pristine NiAl (110) facet, surface Al atom (bonded to 6 Ni and 4 Al, and to O of the adsorbate; 0.1 Å above the adsorbate-free surface's top heavy atom; one of 2 alike) beside intact adsorbed CF3COOH, 1.08 nm⁻² coverage
functional: r2SCAN ΔSCF on r2SCAN+rVV10 geometries
remark: its lab check passed, but had no case like this
core-level Al 2p3/2 binding-energy shift (relative to the substrate's own line): 0.26 eV
initial-state part of the Al 2p3/2 shift (relative to the substrate's own line): 0.22 eV
final-state (screening) part of the Al 2p3/2 shift (relative to the substrate's own line): 0.04 eV

In-Ga-Zn oxide (amorphous, 2:2:1 metal atomic ratio), In atom (bonded to 6 O at 2.14 to 2.32 Å), melt-quench model no. 1, without defects
functional: LAK on r2SCAN geometries
remark: such values missed their lab check, which had only other elements; a learned potential made the glass
quadrupole coupling C_Q of ¹¹⁵In: 120 MHz